HSE06 gives interstitial Ta in diamond cubic Si [Fd-3m] (charge +2, spin 3/2, about Td symmetry, nucleus: Si with 4 Si at 2.35 to 2.36 Å, 6.1 Å from the atom with the most spin, mean of 24 alike) (remark: sensitive to the k-mesh; the isotropic part lacks core polarization) a principal ²⁹Si hyperfine value (smallest in size) of -1.39 MHz, a principal ²⁹Si hyperfine value (middle in size) of -1.49 MHz and a principal ²⁹Si hyperfine value (largest in size) of -2.30 MHz.